Simulation summary

When the removal of one surface atom as SiH2(g) on (2×1) Si(100) with H on every dimer atom, one each, plus 0.8 adsorbed HCl per nm² (A = 1.18 nm² per surface cell) is calculated with HSE06//r²SCAN+rVV10 (remark: not checked against measurements; a rebuilt layer, which a real surface needn't reach; an upper bound), the removal energy (at the easiest site found, with any ligands taken from the surface) is 4.62 eV.